Computed values

Ta-Mo-W-Co compound Ta4MoWCo10 in Fmmm by r2SCAN → mean Mo–neighbor distance (12 nearest neighbors) 2.661 Å
ordered Mo0.5W0.5Pt2 in C2/m by r2SCAN → mean Mo–neighbor distance (12 nearest neighbors) 2.775 Å